DFT results

beta-silver aluminium oxide (+1.2% shear strain between [001] and [010]) was studied in optB88-vdW, where its theoretical direct band gap equals 1.107 eV.
Within HSE, Cu3Au-type Ir3Hf is found to have a theoretical VBM–CBM gap of 0.00 eV.